First-principles data

SevenNet-0+D3(BJ) (machine-learned potential) predicts that tetragonal CaAgF₄ (101) (space group I4₁/a) (slab thickness = 9.9 Å) (remark: doubtful: the cells may differ in a second way, such as a distortion that only some of them made, so their differences needn't come from the stated change) has an E_surf of 0.35 J/m².

r²SCAN gives a substitutional lanthanum impurity at the strontium site (La_{Sr}) (8-fold site) in orthorhombic Sr₅In₃ (space group Fmmm) (1/20 substitution) a cell length a of 12.40 Å, a lattice parameter b of 12.41 Å, a c-axis lattice parameter of 16.39 Å, an average distance from the dopant site to its 8 nearest neighbors of 3.650 Å and a relative change in mean atomic volume of -0.801 %.

PET-MAD-S 1.6 (machine-learned potential) predicts that tetragonal NbPd (110) (space group P4/mmm) (slab thickness = 9.8 Å) has an E_surf of 2.53 J/m².

LDA gives tetragonal V₂Sn (100) (space group I4/mmm) (slab thickness = 8.1 Å) (remark: doubtful: it includes the strain energy of another functional's geometry) an E_surf of 2.24 J/m².